First-principles data

CoIn6Bi2 in P-62m by MACE-MPA-0 (machine-learned potential) -> elastic tensor component C11 57.85 GPa, elastic tensor component C12 57.49 GPa, elastic tensor component C13 44.63 GPa, elastic tensor component C33 55.31 GPa, elastic tensor component C44 14.49 GPa
Rb2PoBr6 in I4/m, neutral Br vacancy (3-fold site), 36-site supercell by r2SCAN+D3(BJ)-ATM -> M_tot per cell 1 Bohr magnetons, largest local magnetic moment (spin contribution) 0.375 Bohr magnetons